Computed values

According to r2SCAN, PdCo4 (space group C2/m) has a density of states within about 0.2 eV of the Fermi energy of 0.794 states/eV per atom, a spin polarisation of the electronic states near the Fermi level of -67.49 % and a largest single-site spin moment (m_max) of 1.979 μB.

At the PBEsol level, Au2CuSb (space group No. 123) shows a density of states within about 0.2 eV of the Fermi energy of 0.304 states/eV per atom and a mean Fermi speed of 8.223 10⁵ m/s.